{"formula": "InLaS2", "sg": "P63/mmc", "xc": "r2SCAN meta-GGA", "hole mass (harmonic mean over directions) [m_e]": 0.406}
{"formula": "Ba2Cu3S5", "sg": "Cmmm", "case": "+3% biaxial strain in the (001) plane", "xc": "r2SCAN meta-GGA", "volume [Å³/atom]": 25.0}
{"formula": "GaAl2CuLa", "sg": "I4mm", "xc": "MACE-MPA-0 (machine-learned potential)", "volume [Å³/atom]": 19.6}
{"formula": "Rh9V2Ti", "sg": "P-3m1", "xc": "MS-PBEl", "density of states within about 0.4 eV of the Fermi level [states/eV per atom]": 0.616, "energy of mixing from TiRh3 and VRh3 in the Pm-3m structure [meV/atom]": -8.835}
{"formula": "FeInB2O6", "sg": "R-3", "xc": "LDA+U", "remark": "not the ground state", "computed band gap [eV]": 1.82}
{"formula": "SnCu4Co", "sg": "F-43m", "xc": "HSEsol", "remark": "not the ground state", "density of states within about 0.2 eV of the Fermi level [states/eV per atom]": 0.358, "spin polarisation near the Fermi level [%]": -11.12, "shear modulus (Hill average) [GPa]": 44.60, "Young's modulus (Hill average) [GPa]": 119.5, "elastic constant C11 [GPa]": 178.0, "elastic constant C12 [GPa]": 97.19}
{"formula": "Cu3AsSeS3", "sg": "R3m", "xc": "r2SCAN+D4", "volume [Å³/atom]": 18.7}
{"formula": "Ti2TaS5Se", "sg": "P3m1", "case": "at 6 GPa", "xc": "r2SCAN+D3(BJ)", "density of states within about 0.2 eV of the Fermi level [states/eV per atom]": 0.298}